* aqueous cleavage of the Si-N bond of SiH-NH at a corner of the cage Si4(NH)6, whose other corners bear H (a cluster model of silicon nitride) by water, associative pathway in pure water, 3 extra explicit H2O: ωB97M-V/C-PCM//B3LYP-D4 (remark: this method missed its lab check; ωB97M-V's Si-N barriers are far below those from measured etch rates) largest free energy barrier at 25 °C measured from the reactants or any preceding minimum 85.0 kJ mol⁻¹, lg(k/s⁻¹) per bond from Eyring theory in pure H2O at 25 °C -2.1
* the aqueous cleavage of the Si-N bond of Si(CH3)(NH2)2-NHSiH3 (a cluster model of SiCN) by acid hydrolysis with H3O⁺, 3 further explicit waters, etchant at 1 mol/L, an alternative to the lowest path found, associative path: r²SCAN-D4/SMD//B3LYP-D4 (remark: this method missed its lab check; ωB97M-V's Si-N barriers are far below those from measured etch rates) largest free energy barrier at 25 °C measured from the reactants or any preceding minimum 69.4 kJ mol⁻¹
* aqueous-phase Ge–Ge cleavage reaction of GeH(GeH₃)F-GeH₃ (a cluster model for Ge) with HF, 3 additional explicit water molecules, 1 M etchant, direct pathway without an adduct, not the lowest path found: r²SCAN-D4/SMD//B3LYP-D4 (remark: this method missed its lab check; ωB97M-V's barriers for Ge and SiGe are far above those from measured etch rates) largest free energy barrier at 25 °C measured from the reactants or any preceding minimum 141.2 kJ mol⁻¹
* aqueous cleavage of the Si-H bond of Si(SiH3)(NH2)(OH)-H (a cluster model of silicon with nitrogen) by F⁻, 3 additional explicit water molecules, 1 M etchant, associative pathway, not the lowest path found: DLPNO-CCSD(T)/CBS//B3LYP-D4 plus ωB97M-V/SMD solvation (remark: this method missed its lab check) largest free energy barrier at 25 °C measured from the reactants or any preceding minimum 94.6 kJ mol⁻¹